DFT results

Calculations on the reaction AsH2C(CH3)3(g) → AsHC(CH3)3* + H* (dissociative adsorption; AsHC(CH3)3 goes to the In atom and H to the P atom) at two bonded surface atoms (bare In and bare P) on bare InP (110) surface (periodic cell with a 1.47 nm² cross section) with transition-state theory on r2SCAN+rVV10 (remark: this method missed its lab check on barriers) yield a log10 of the rate constant (s⁻¹) for reaction from the adsorbed state at 400 °C of 5.2, a log10 of the rate constant (s⁻¹) for reaction from the adsorbed state at 550 °C of 6.6 and a log10 of the rate constant (s⁻¹) for reaction from the adsorbed state at 700 °C of 7.5.
Calculations on ditantalum nitride (space group P-3m1) with r²SCAN (remark: not checked against measurements) yield a PDOS_Ta-p(EF)/ΣPDOS(EF) of 1 %, a Ta d contribution to the projected density of states at the Fermi level of 91 % and a PDOS_N-p(EF)/ΣPDOS(EF) of 7 %.
With LAK on r2SCAN geometries, we obtain for a Ga atom (neighbours O at 1.84, 1.85, 1.86 and 1.90 Å; nearest metal Ga at 3.13 Å; 3.4 Å from the defect) at interstitial H (charge 0; as a hydroxyl; nearest metals Ga at 2.1 Å, Ga at 2.4 Å, Zn at 2.4 Å, Ga at 2.6 Å and Ga at 3.3 Å) in amorphous In-Ga-Zn oxide (In:Ga:Zn = 1:4:1) (remark: a learned potential made the glass; it may ionize in a larger cell; this form is never the stable one in HSE06) a site-projected s spin magnetisation (PAW sphere) of 0.002 electrons, a p component of the local spin magnetization in the PAW sphere of 0.000 electrons and a d-orbital spin population in the atom's PAW sphere of 0.000 electrons.
With binary-encounter-Bethe (BEB) theory on Hartree-Fock orbitals with an ωB97M-V threshold, we obtain for gaseous NbI (name: niobium monoiodide) (remark: not checked against measurements; Hartree-Fock's electronic state may differ from DFT's) a total ionisation cross section σ_ion for 8 eV electrons of 0.171 Å², a total ionisation cross section σ_ion for 10 eV electrons of 0.922 Å², a total ionisation cross section σ_ion for 12 eV electrons of 2.64 Å², a total ionisation cross section σ_ion for 15 eV electrons of 5.09 Å², a total ionisation cross section σ_ion for 20 eV electrons of 7.87 Å² and a total ionisation cross section σ_ion for 30 eV electrons of 10.6 Å².